According to transition-state theory on r²SCAN+rVV10, the reaction Ru(tmm)(CO)3 → Ru(tmm)(CO)2* + CO* (Ru(tmm)(CO)3 = tricarbonyl(trimethylenemethane)ruthenium) at a full inhibitor layer of octylphosphonic acid (bound by OctPO3H2 → PC8H18O3* + ½ H2; 5.7 per nm²), less one molecule per cell, on pristine Ru(0001) (1.57 nm² cell, gas at 10 Pa) (remark: not checked against measurements; from a constrained structure, not a true saddle; the inhibitors move aside, over an unknown barrier; the reference layer relaxed to a lower form; with estimated vibrations) has a log10 of the pre-exponential factor for the reaction from the adsorbed state in s⁻¹ at 250 °C of 12.5 and a log10 k_fwd (k_fwd in s⁻¹, adsorbed reactant) at 250 °C of -31.7. At the transition-state theory on r²SCAN+rVV10 level, H2O adsorbed on a full inhibitor layer of (dimethylamino)dimethyl(octyl)silane (bound by SiMe2(nOct)(NMe2) + H* → SiC10H23* + C2H7N; 2.8 per nm²) on amorphous SiO2 with 4.1 OH per nm² (1.45 nm² cell, gas at 10 Pa) (remark: this method missed its lab check on layers' densities and losses; one patch of a glass that a learned potential made; the reference surface relaxed to a lower form; the slab has a lower form) shows a log10(equilibrium coverage) of the molecularly adsorbed species at 250 °C, as a fraction of sites and with reactions neglected of -7.4. At the ωB97M-V//r²SCAN+rVV10 level, the reaction [C4H9S]* + MoO2Cl2 → Cl* + [C4H9S]MoO2Cl at a full inhibitor layer of butanethiol (bound by BuSH + F* → C4H9S* + HF; 4.2 per nm²), less one molecule per cell, on a-HfO2 with 6.7 F/nm² (1.19 nm² cell) (remark: not checked against measurements; from a constrained structure, not a true saddle; one patch of a glass that a learned potential made; the slab has a lower form; the true top may be higher) shows a ΔE‡ relative to the separated reactants of -0.34 eV and a ΔE‡ (from the adsorbed state) of 0.75 eV. At the r²SCAN+rVV10 level, the reaction C4H10N* → C4H8 + NH2* at a full inhibitor layer of butylamine (bound by BuNH2 → C4H10N* + ½ H2; 5.6 per nm²) on bare TiN(100) surface (1.78 nm² cell) (remark: this method missed its lab check on layers' densities and losses) shows an activation barrier of 2.53 eV, a reaction energy ΔE, products in the adsorbed state of 0.84 eV, an energy of reaction to the separated products of 1.27 eV and an energy cost of desorbing the volatile by-product of 0.44 eV. According to transition-state theory on rev-vdW-DF2//r²SCAN+rVV10, Mo(CO)6 adsorbed on c(2×2)-Cl phase on Cu(100), half a monolayer in the fourfold hollow sites (1.01 nm² cell, gas at 10 Pa) (remark: not checked against measurements) has a log10(equilibrium coverage) of the molecularly adsorbed species at 250 °C, as a fraction of sites and with reactions neglected of -10.3.